## NaWF₆ (C2/m), element: K
r2SCAN+U results
average K intercalation voltage: 3.06 V

## PbVF6 (Fm-3m), element: K
r2SCAN+U results
average K intercalation voltage: 3.68 V